ωB97M-V//ωB97X-D3(BJ) predicts that the gas-phase dissociation MoCpH(CO)3⁺ → MoH(CO)3⁺ + Cp (remark: not checked against measurements) has an energy of dissociation at 0 K of 4.70 eV.
ωB97M-V//ωB97X-D3(BJ) predicts that the gas-phase dissociation Pt(C2H4)(CO)3⁻ (in loosely held pieces) → Pt(C2H4)(CO)2⁻ + CO (remark: not checked against measurements) has an energy of dissociation at 0 K of 0.74 eV.
ωB97M-V//ωB97X-D3(BJ) predicts that the gas-phase dissociation GaMe2(NHMe)⁻ → GaMe2 + NHMe⁻ (remark: not checked against measurements; the ion is at best metastable) has an energy of dissociation at 0 K of 2.93 eV.
ωB97M-V//ωB97X-D3(BJ) gives the gas-phase dissociation ZrCp(OH)2⁺ → Zr(OH)2 + Cp⁺ (remark: not checked against measurements; a ground state's spin is unsure) an energy of dissociation at 0 K of 7.07 eV.